Task: estimate the PBEsol result for the band of the antisymmetric Si-C stretch of CH3 bonded to Si (mixed with the skeletal bend at Si bonded to two C and two O; rock of CH3 bonded to Si; one mode per cell) at the reacting site after the step O-H* + SiMe3(OMe) → O-SiMe2(OMe)* + CH4 on SiO2 (amorphous, surface OH: 4.1 nm⁻²) (1.5 nm² cell) (remark: not checked against measurements; one small patch, and a learned potential made the glass; the product may have lower forms; rough, from few k-points).
Answer: IIR per cell (in-plane, x + y) 170 km/mol